Simulation summary

RPA, on RPBE's structures run on TiRu3Al2 (11-20) surface [P-3m1], sites: 1 finished: ΔE_F* (RPA) = -1.20 eV